[HSE06-D3(BJ)//r2SCAN+rVV10] hydroxylated β-Ga2O3 substrate, (010) face, OH site density 5.8 nm^-2 (terminal) and 5.8 nm^-2 (bridging), reaction O-SnBr3* + H2O → O-SnBr2(OH)* + HBr (co-reactant's ligand exchange; following O-H* + SnBr4 → O-SnBr3* + HBr; the grafted Sn is bonded to one O and two OH of the surface), 1.37 nm² cell (remark: r2SCAN+rVV10 missed its lab check on barriers; a higher saddle may lie on the way; a lower path may exist; the barrier may be largely the molecule's release from another site; the products lie above the transition state; the saddle covers only part of the step): energy barrier measured from the adsorbed state = 1.18 eV, saddle-point energy relative to the separated reactants = 0.34 eV, effective energy barrier including the desorption step (largest climb from any state to any later state) = 1.68 eV
[HSE06 ΔSCF] amorphous HfO2 on amorphous In3GaZn2O8, In atom (bonded to 6 O at 2.16 to 2.36 Å; 1.7 Å from the defect's centre; 1.0 Å into the amorphous In3GaZn2O8 from the interface) at an O vacancy with added 2 H (charge +4; at the interface) in a stack (remark: atoms' shifts narrowly missed their lab check; one small model of the interface; includes a wider rearrangement of the stack; the passivant doesn't stay bonded at the defect): In 3d core-level shift with respect to the mean binding energy in the interior of a-In3GaZn2O8 without the defect = 1.37 eV